Computed values

* SrMn2As2 (strontium manganese arsenide) (space group P-3m1), (11-20) facet, slab thickness = 4.0 Å: GGA-PBEsol (remark: not the ground state) work function 3.5 eV
* B2 RuZr(110) slab (space group Pm-3m), slab thickness = 9.1 Å: GGA-PBE work function 3.8 eV
* TiMoSi2 (titanium molybdenum silicide), (100) slab, around 8 Å in thickness, indices relative to the ordered structure's axes, outermost Ti exchanged for Hf: PBE+rVV10L work function 4.1 eV
* Co-Pt-Ni compound CoPt2Ni (space group Pmmm), (110) facet, slab thickness = 6.4 Å: GGA-PBEsol work function 5.4 eV
* GaAlAsSb(11-20) slab (space group R3m), slab thickness = 6.3 Å: GGA-PBEsol (remark: doubtful) work function 4.9 eV
* rutile VO2 (space group P42/mnm), (001) surface, 8.2 Å film: revPBE work function 4.3 eV; vs observed: VO2 (P21/c): work function = 4.81 eV
* TlGaSeTe (space group R3m), 2D sheet, 3 ML: LDA (remark: doubtful) work function 4.7 eV
* CrB-type VB(001) slab, slab thickness = 8.9 Å: LDA work function 4.3 eV
* CrTaN2 (chromium tantalum nitride) (space group Cm), (010) facet, slab thickness = 6.2 Å: GGA-PBEsol (remark: not the ground state) work function 3.7 eV
* CoB (cobalt boride) (space group Pnma), (001) facet, slab thickness = 5.8 Å: GGA-PBEsol work function 5.2 eV
* Ta2WN3 (tantalum tungsten nitride) (space group P-62m), (10-10) facet, slab thickness = 13.4 Å: GGA-PBE work function 4.7 eV
* Co-Ni-Cu compound CoNiCu (space group I4mm), (110) facet, slab thickness = 7.1 Å: r²SCAN work function 4.6 eV